Computed values

We ran LAK on Na2TlInBr4 (P2/m, monoclinic) (remark: doubtful: it includes the strain energy of another functional's geometry) and found that its formation energy is -1.5 eV per atom. When MgCd2ZnSe4 (P-42m) is calculated with GGA-PBEsol, the formation energy is -0.7 eV per atom.